{"formula": "Cu3AsO4", "sg": "#121", "xc": "r2SCAN", "occupation n_3d per Cu atom": 9.8, "occupied Cu 3d band centre relative to EF [eV]": -0.96, "occupation n_4s per As atom": 0.6, "occupied As 4s band centre relative to EF [eV]": -11.53, "occupation n_4p per As atom": 1.3, "occupied As 4p band centre relative to EF [eV]": -7.96}
{"formula": "BaSnSe2F", "sg": "#129", "xc": "r²SCAN+rVV10", "occupation n_4p per Se atom": 4.7, "occupied Se 4p band centre relative to EF [eV]": -2.23, "occupation n_2p per F atom": 5.8, "occupied F 2p band centre relative to EF [eV]": -4.59}
{"formula": "Co10GaB3", "sg": "#225", "xc": "r2SCAN", "occupation n_2p per B atom": 2.8, "occupied B 2p band centre relative to EF [eV]": -4.67}
{"formula": "C16H12Br2CuN4", "sg": "#2", "xc": "r²SCAN+rVV10", "occupation n_3d per Cu atom": 9.3, "DOS-weighted average of E − E_VBM over occupied Cu 3d states [eV]": -2.55, "occupation n_2p per C atom": 2.7, "DOS-weighted average of E − E_VBM over occupied C 2p states [eV]": -5.48, "occupation n_2p per N atom": 3.3, "DOS-weighted average of E − E_VBM over occupied N 2p states [eV]": -5.65}